Computed values

ordered Ga0.8Al0.2P0.4As0.6 [Imm2] by PET-MAD-S 1.6 (machine-learned potential) => lowest q = 0 optical phonon frequency ν_opt (minus sign if imaginary) 64.74 cm-1
SbS2H [R3m] by LDA => lowest q = 0 optical phonon frequency ν_opt (minus sign if imaginary) -65.35 cm-1
PuSi3 [Pm-3m] by MACE-MPA-0 (machine-learned potential) (remark: not the ground state) => lowest q = 0 optical phonon frequency ν_opt (minus sign if imaginary) -34.03 cm-1
Ta4NbW5 [P4/mmm] by PET-OMat-S (machine-learned potential) => lowest q = 0 optical phonon frequency ν_opt (minus sign if imaginary) 37.79 cm-1